Calculated properties

* Ag2GeS2Te(010) surface (space group Imm2, #44), 17.8 Å film: HISS VBM depth below vacuum 5.9 eV
* Ga3AlSeTe5 (space group Cm), (010) surface, 4.1 Å film: HISS VBM depth below vacuum 6.2 eV
* CsScS2(11-20) surface (space group R3m, #160), 9.6 Å film: LDA VBM depth below vacuum 4.0 eV
* Al2B2P3As (space group P3m1), (11-20) surface, 7.0 Å film: PBEsol+D3 VBM depth below vacuum 5.2 eV
* ordered Hf0.6Zr0.4S0.8Se1.2 (space group Cm, #8), nanosheet, 1 layer: r2SCAN+D3(BJ) VBM depth below vacuum 6.1 eV
* BaCaAsF, slab model of the (101) surface, about 8 Å thick (on the ordered crystal's own axes), with Pb for the outermost Ca: sX-LDA VBM depth below vacuum 4.0 eV
* rubidium hexafluorobismuthate (RbBiF6) (space group R-3, #148), (11-20) face, 15.7 Å film: HSE VBM depth below vacuum 11.4 eV
* Mg2VBr6 (space group C2/m), sheet, 1 layer: r2SCAN+D3(BJ) VBM depth below vacuum 5.4 eV
* ordered CaAuP0.5Sb0.5(11-20) surface (space group P3m1, #156), 4.4 Å film: HSE12s (remark: doubtful: this k-mesh is coarse for a metal) VBM depth below vacuum 3.9 eV
* ordered PtSe1.5Te0.5 (space group P2/m, #10), nanosheet, 1 layer: BEEF-vdW VBM depth below vacuum 5.5 eV
* tetragonal cesium pertechnetate(001) surface, 13.9 Å film: GGA-PBEsol VBM depth below vacuum 7.4 eV
* Y2AuP2O(110) surface (space group C2/m, #12), 11.5 Å film: r²SCAN VBM depth below vacuum 3.4 eV
* SrCa4S5 (space group C2/m), (110) surface, 11.4 Å film: r²SCAN VBM depth below vacuum 4.7 eV
* ordered WSe0.5Te1.5 (space group Pmc2_1, #26), nanosheet, 1 layer: HSE (remark: doubtful) VBM depth below vacuum 4.9 eV
* tungsten(VI) dichloride dioxide (WO2Cl2) (space group Cc, #9), nanosheet, 1 layer: LDA VBM depth below vacuum 7.9 eV
* Ge2SeTe (space group Pmc21), sheet, 1 layer: rev-vdW-DF2 VBM depth below vacuum 4.5 eV
* In3Ga3S2Te4 (space group Cm), sheet, 2 layers: rVV10 VBM depth below vacuum 5.4 eV
* ordered PbSe0.75Te0.25(100) surface (space group Imm2, #44), 15.5 Å film: LDA VBM depth below vacuum 4.7 eV
* Cs5AgBr4(110) surface (space group I4/mmm, #139), 3.6 Å film: GGA-PBEsol VBM depth below vacuum 3.6 eV
* Ba2MgF6(10-10) surface (space group P-3m1, #164), 9.9 Å film: r2SCAN+SOC VBM depth below vacuum 6.2 eV
* ordered Mg0.4Cd0.4Zn0.2S(010) surface (space group Cm, #8), 8.0 Å film: GGA-PBEsol VBM depth below vacuum 6.2 eV
* TiVO4(010) surface (space group Pmc2_1, #26), 8.7 Å film: HSE VBM depth below vacuum 7.1 eV
* rubidium metavanadate (RbVO3) (space group Pbcm, #57), (010) face, 5.7 Å film: r²SCAN VBM depth below vacuum 6.4 eV
* ordered CdS0.4Te0.6(100) surface (space group Imm2, #44), 8.8 Å film: GGA-PBEsol VBM depth below vacuum 5.5 eV